Computed values

PBEsol, quasi-harmonic to first order predicts that ZrPtSi in F-43m has a mean linear thermal expansion at 300 K by PBEsol of 6.4 10⁻⁶/K, a mean linear thermal expansion from 300 to 1000 K by PBEsol of 6.9 10⁻⁶/K and a mean Grüneisen parameter at 300 K by PBEsol of 1.58. PBEsol, quasi-harmonic to first order gives Y2Zn17 in R-3m a mean linear thermal expansion at 300 K by PBEsol of 18.7 10⁻⁶/K, a mean Grüneisen parameter at 300 K by PBEsol of 2.01 and a thermal pressure coefficient at 300 K by PBEsol of 5.27 MPa/K. PBEsol, quasi-harmonic to first order predicts that Zn2Ga7P9 in Imm2 has a mean linear thermal expansion at 300 K by PBEsol of 5.9 10⁻⁶/K, a mean linear thermal expansion from 300 to 1000 K by PBEsol of 6.9 10⁻⁶/K, a mean Grüneisen parameter at 300 K by PBEsol of 0.77 and a thermal pressure coefficient at 300 K by PBEsol of 1.43 MPa/K. PBEsol, quasi-harmonic to first order gives Ti2AlB2 in Cmmm a mean linear thermal expansion at 300 K by PBEsol of 7.4 10⁻⁶/K, a mean linear thermal expansion from 300 to 1000 K by PBEsol of 9.0 10⁻⁶/K and a mean Grüneisen parameter at 300 K by PBEsol of 1.39. PBEsol, quasi-harmonic to first order predicts that NiSi3P3 in Imm2 has a mean linear thermal expansion at 300 K by PBEsol of 3.1 10⁻⁶/K, a mean linear thermal expansion from 300 to 1000 K by PBEsol of 4.4 10⁻⁶/K, a mean Grüneisen parameter at 300 K by PBEsol of 0.52 and a thermal pressure coefficient at 300 K by PBEsol of 1.01 MPa/K. PBEsol, quasi-harmonic to first order gives CsLiBr2 in P4/nmm a mean linear thermal expansion at 300 K by PBEsol of 50.4 10⁻⁶/K, a mean Grüneisen parameter at 300 K by PBEsol of 1.88 and a thermal pressure coefficient at 300 K by PBEsol of 2.31 MPa/K. PBEsol, quasi-harmonic to first order gives Ca4Rh6InP6 in Im-3m a mean linear thermal expansion at 300 K by PBEsol of 11.8 10⁻⁶/K, a mean linear thermal expansion from 300 to 1000 K by PBEsol of 12.7 10⁻⁶/K, a mean Grüneisen parameter at 300 K by PBEsol of 1.66 and a thermal pressure coefficient at 300 K by PBEsol of 3.77 MPa/K. PBEsol, quasi-harmonic to first order predicts that LuCo2B2 in I4/mmm has a mean linear thermal expansion at 300 K by PBEsol of 5.5 10⁻⁶/K, a mean linear thermal expansion from 300 to 1000 K by PBEsol of 6.0 10⁻⁶/K, a mean Grüneisen parameter at 300 K by PBEsol of 0.76 and a thermal pressure coefficient at 300 K by PBEsol of 2.32 MPa/K. PBEsol, quasi-harmonic to first order predicts that Yb3LuPd4 in Im-3m has a mean linear thermal expansion at 300 K by PBEsol of 14.3 10⁻⁶/K, a mean linear thermal expansion from 300 to 1000 K by PBEsol of 14.7 10⁻⁶/K, a mean Grüneisen parameter at 300 K by PBEsol of 1.79 and a thermal pressure coefficient at 300 K by PBEsol of 3.80 MPa/K. PBEsol, quasi-harmonic to first order predicts that BaNb2O6 in Pbam has a mean linear thermal expansion at 300 K by PBEsol of 8.0 10⁻⁶/K, a mean linear thermal expansion from 300 to 1000 K by PBEsol of 9.0 10⁻⁶/K, a mean Grüneisen parameter at 300 K by PBEsol of 1.14 and a thermal pressure coefficient at 300 K by PBEsol of 2.68 MPa/K. PBEsol, quasi-harmonic to first order predicts that BaSi in Cmcm has a mean linear thermal expansion at 300 K by PBEsol of 13.0 10⁻⁶/K, a mean linear thermal expansion from 300 to 1000 K by PBEsol of 13.6 10⁻⁶/K, a mean Grüneisen parameter at 300 K by PBEsol of 1.03 and a thermal pressure coefficient at 300 K by PBEsol of 1.35 MPa/K. PBEsol, quasi-harmonic to first order predicts that Ni3ZnN in Pm-3m has a mean linear thermal expansion at 300 K by PBEsol of 10.2 10⁻⁶/K, a mean linear thermal expansion from 300 to 1000 K by PBEsol of 11.5 10⁻⁶/K and a mean Grüneisen parameter at 300 K by PBEsol of 1.87. PBEsol, quasi-harmonic to first order gives Mo2NiB2 in Immm a mean linear thermal expansion at 300 K by PBEsol of 5.8 10⁻⁶/K, a mean linear thermal expansion from 300 to 1000 K by PBEsol of 7.0 10⁻⁶/K, a mean Grüneisen parameter at 300 K by PBEsol of 1.71 and a thermal pressure coefficient at 300 K by PBEsol of 5.46 MPa/K. PBEsol, quasi-harmonic to first order predicts that Mo3Al8 in C2/m has a mean linear thermal expansion at 300 K by PBEsol of 8.5 10⁻⁶/K, a mean linear thermal expansion from 300 to 1000 K by PBEsol of 9.3 10⁻⁶/K, a mean Grüneisen parameter at 300 K by PBEsol of 1.54 and a thermal pressure coefficient at 300 K by PBEsol of 3.71 MPa/K. PBEsol, quasi-harmonic to first order gives monoclinic AlNbO4 a mean linear thermal expansion at 300 K by PBEsol of 3.6 10⁻⁶/K, a mean linear thermal expansion from 300 to 1000 K by PBEsol of 5.1 10⁻⁶/K and a mean Grüneisen parameter at 300 K by PBEsol of 0.78. PBEsol, quasi-harmonic to first order gives Zr3Sn in Cmcm a mean linear thermal expansion at 300 K by PBEsol of 8.4 10⁻⁶/K, a mean linear thermal expansion from 300 to 1000 K by PBEsol of 8.7 10⁻⁶/K, a mean Grüneisen parameter at 300 K by PBEsol of 1.42 and a thermal pressure coefficient at 300 K by PBEsol of 2.70 MPa/K. PBEsol, quasi-harmonic to first order gives ScZr2C3 in P-3m1 a mean linear thermal expansion at 300 K by PBEsol of 6.3 10⁻⁶/K, a mean linear thermal expansion from 300 to 1000 K by PBEsol of 7.6 10⁻⁶/K, a mean Grüneisen parameter at 300 K by PBEsol of 1.51 and a thermal pressure coefficient at 300 K by PBEsol of 3.82 MPa/K. PBEsol, quasi-harmonic to first order predicts that HfOsP in P-62m has a mean linear thermal expansion at 300 K by PBEsol of 8.1 10⁻⁶/K, a mean linear thermal expansion from 300 to 1000 K by PBEsol of 8.6 10⁻⁶/K and a mean Grüneisen parameter at 300 K by PBEsol of 2.37. PBEsol, quasi-harmonic to first order predicts that Mg2Rh4PdB2As in P4/mbm has a mean linear thermal expansion at 300 K by PBEsol of 10.8 10⁻⁶/K, a mean linear thermal expansion from 300 to 1000 K by PBEsol of 11.8 10⁻⁶/K, a mean Grüneisen parameter at 300 K by PBEsol of 2.04 and a thermal pressure coefficient at 300 K by PBEsol of 5.88 MPa/K. PBEsol, quasi-harmonic to first order gives Ca2LaAlO5 in P4mm a mean linear thermal expansion at 300 K by PBEsol of 13.9 10⁻⁶/K, a mean linear thermal expansion from 300 to 1000 K by PBEsol of 15.3 10⁻⁶/K and a mean Grüneisen parameter at 300 K by PBEsol of 2.24. PBEsol, quasi-harmonic to first order gives Y2S3 in R-3c a mean linear thermal expansion at 300 K by PBEsol of 5.9 10⁻⁶/K, a mean linear thermal expansion from 300 to 1000 K by PBEsol of 6.4 10⁻⁶/K and a mean Grüneisen parameter at 300 K by PBEsol of 0.84. PBEsol, quasi-harmonic to first order gives BaRh4Sb12 in Im-3 a mean linear thermal expansion at 300 K by PBEsol of 8.7 10⁻⁶/K, a mean linear thermal expansion from 300 to 1000 K by PBEsol of 9.1 10⁻⁶/K, a mean Grüneisen parameter at 300 K by PBEsol of 1.45 and a thermal pressure coefficient at 300 K by PBEsol of 2.45 MPa/K. PBEsol, quasi-harmonic to first order gives GaAl7 in P4/mmm a mean linear thermal expansion at 300 K by PBEsol of 22.6 10⁻⁶/K and a mean Grüneisen parameter at 300 K by PBEsol of 2.17. PBEsol, quasi-harmonic to first order gives Zn3NbN4 in P-43m a mean linear thermal expansion at 300 K by PBEsol of 4.6 10⁻⁶/K, a mean linear thermal expansion from 300 to 1000 K by PBEsol of 6.0 10⁻⁶/K, a mean Grüneisen parameter at 300 K by PBEsol of 0.75 and a thermal pressure coefficient at 300 K by PBEsol of 2.06 MPa/K.